Q: What does r2SCAN+rVV10 give for a free-standing (-111) film of 6 cation layers cut from monoclinic (P21/c) HfO2 (bare, doped with 2 Dy for Hf and 1 O vacancy per 44 Å² cell, dopants in the second cation layer) (remark: this method missed its lab check; includes a move of the O vacancy to the surface)?
A: The ΔE_seg(Dy) relative to the middle of the film, < 0 if favorable is -0.538 eV per Dy.

Q: What does r2SCAN on r2SCAN+rVV10 geometries give for a free-standing (-111) slab of monoclinic (P21/c) ZrO2 with 6 cation layers (bare, doped with 2 Dy for Zr and 1 O vacancy per 44 Å² cell, dopants in the second cation layer) (remark: the same calculation in r2SCAN+rVV10 missed its lab check; includes a move of the O vacancy to the surface)?
A: The ΔE_seg(Dy) relative to the middle of the film, < 0 if favorable is -0.504 eV per Dy.

Task: estimate the one-shot HSE06 on r2SCAN+rVV10 orbitals and geometries result for a free-standing (-111) slab of monoclinic (P21/c) Hf0.5Zr0.5O2 with 6 cation layers (Hf and Zr in alternate planes, bare, doped with 2 Dy for Hf and 1 O vacancy per 44 Å² cell, dopants in the second cation layer) (remark: the same calculation in r2SCAN+rVV10 missed its lab check; includes a move of the O vacancy to the surface).
Answer: ΔE_seg(Dy) relative to the middle of the film, < 0 if favorable -0.456 eV per Dy

Task: estimate the r2SCAN on r2SCAN+rVV10 geometries result for a free-standing (101) film of 6 cation layers cut from anatase (I41/amd) TiO2 (2×1 cell, bare, doped with 2 Dy for Ti and 1 O vacancy per 39 Å² cell, dopants in the outermost cation layer) (remark: the same calculation in r2SCAN+rVV10 missed its lab check).
Answer: ΔE_seg(Dy) relative to the middle of the film, < 0 if favorable -0.327 eV per Dy